Simulation summary

r²SCAN+rVV10 predicts that calcium selenate (CaSeO4) in I4_1/amd, No. 141 has a V/N of 13.5 Å3/atom.
PET-OMat-S (machine-learned potential) gives Bi2TiZr3Sb2 in P3m1, No. 156 an enthalpy of formation of -0.40 eV per atom.
GAM predicts that FeLiF6 in P312, No. 149 (constrained to the LiRuF6 lattice) has a frequency of the lowest Γ-point optical mode (negative values denote imaginary frequencies) of 93.42 cm^-1.
GGA-PBEsol gives MgBa2SeO6 in Fm-3m, No. 225 a V/N of 12.5 Å3/atom.
GGA-PBEsol predicts that D1a Ni4W has a density of states within about 0.2 eV of the Fermi energy of 0.928 states/eV per atom, an orientationally averaged unscreened plasma frequency of 3.233 eV, a free-carrier plasma energy in the ab plane of 2.862 eV, an intraband plasma frequency ωp (E ∥ c) of 3.868 eV, a (ρλ)_avg over directions of 11.85 10⁻¹⁶ Ω m² and an ab-plane ρ × λ of 14.39 10⁻¹⁶ Ω m².
GGA-PBEsol gives GaCu2BS4 in I-4, No. 82 an incompressibility of 104 GPa.
HSE06+D3 predicts that elemental fluorine (F) in Cmce, No. 64 has a calculated band gap Eg of 6.55 eV.
HSE predicts that MoV2 in P-3m1, No. 164 (remark: doubtful: it includes the strain energy of another functional's geometry) has an enthalpy of formation of -0.11 eV per atom.
r²SCAN predicts that hexagonal LiO in P63/mmc has a κl,avg (300 K) of 7.817 W m-1 K-1, a κL (⊥ c, 300 K) of 8.399 W m-1 K-1, a κL,c(300 K) of 6.654 W m-1 K-1 and an isotropic average of the lattice thermal conductivity tensor at 300 K in the absence of isotopic disorder of 7.902 W m-1 K-1.
PET-OMAD-S (machine-learned potential) predicts that tantalum digermanide (TaGe2) in Fddd, No. 70 has a frequency of the lowest Γ-point optical mode (negative values denote imaginary frequencies) of 104.9 cm^-1.
r²SCAN gives Si3As4 in P63/m a frequency of the lowest Γ-point optical mode (negative values denote imaginary frequencies) of -119.5 cm^-1.
r²SCAN predicts that Pb2PtNi in P-3m1, No. 164 has a frequency of the lowest Γ-point optical mode (negative values denote imaginary frequencies) of 95.52 cm^-1.
r²SCAN+D3(BJ) gives Hf3Ti2In in Cmmm (at 3 GPa) a density of states within about 0.2 eV of the Fermi energy of 1.103 states/eV per atom.
LDA (VWN) predicts that VWS3Se in P3m1, No. 156 has a density of states within about 0.2 eV of the Fermi energy of 0.515 states/eV per atom, a spin polarization P close to the Fermi level of -18.07 % and a largest atomic spin magnetic moment of 0.335 Bohr magnetons.
PET-OMAD-S (machine-learned potential) gives SnSc4C2Sb in P-6m2, No. 187 (remark: without LO-TO splitting) a maximum zone-center phonon frequency (no LO-TO splitting) of 504 cm^-1.
SOGGA11 predicts that NiSiP in F-43m (remark: without LO-TO splitting) has a maximum zone-center phonon frequency (no LO-TO splitting) of 234 cm^-1.
GGA-PBEsol predicts that NbYN2 in P6_3/mmc, No. 194 (under biaxial strain of +1.5% in the (0001) plane) has a density of states within about 0.2 eV of the Fermi energy of 0.015 states/eV per atom, a strain energy of 8.616 meV/atom and a mean in-plane stress (negative in compression) of 7.562 GPa.
MACE-MPA-0 (machine-learned potential) predicts that rubidium tantalate (RbTaO3) in R-3, No. 148 has an incompressibility of 61 GPa.
WC predicts that InGa3Sb4 in Pmm2 (remark: doubtful: it includes the strain energy of another functional's geometry) has an enthalpy of formation of -0.11 eV per atom.
HSE gives Ba2SH2 in P-3m1, No. 164 an enthalpy of formation of -1.26 eV per atom.
HSE gives TiV2SiC4 in P3m1, No. 156 (+2.25% [0001] uniaxial strain) a frequency of the lowest Γ-point optical mode (negative values denote imaginary frequencies) of 103.8 cm^-1.
TM predicts that In2CdGeO6 in R-3, No. 148 has an electron band mass of 0.17 m_e.
rSCAN predicts that CdHgBeS3 in Imm2, No. 44 has an electron band mass of 0.18 m_e.
GGA-PBEsol predicts that ordered CaMg0.5Zn1.5 in R-3m, No. 166 has a density of states within about 0.2 eV of the Fermi energy of 0.603 states/eV per atom, an orientationally averaged unscreened plasma frequency of 5.492 eV, a free-carrier plasma energy in the ab plane of 5.593 eV, an intraband plasma frequency ωp (E ∥ c) of 5.285 eV, a (ρλ)_avg over directions of 11.01 10⁻¹⁶ Ω m² and an ab-plane ρ × λ of 11.09 10⁻¹⁶ Ω m².